Compound, Symmetry, Functional, Result
CaCu4Al6, P-6m2, DFT-r2SCAN, reflectance at 450 nm 65 %; reflectance at 550 nm 65 %; reflectance at 633 nm 66 %; reflectance at 650 nm 66 %
hexagonal Hf4GaAlC2, P-6m2, DFT-r2SCAN, average Bader volume per Hf atom 13.9 Å³; average Bader volume per Ga atom 23.7 Å³; average Bader volume per Al atom 24.2 Å³; average Bader volume per C atom 13.8 Å³
orthorhombic MgGe2Te3, Immm, r2SCAN+rVV10, mean Bader effective charge Q_B of Mg 1.62 e; mean Bader effective charge Q_B of Ge 0.47 e; mean Bader effective charge Q_B of Te -0.85 e
rhombohedral CsLiBa2I6, R3, r2SCAN+rVV10, V/N 48.9 Å^3/atom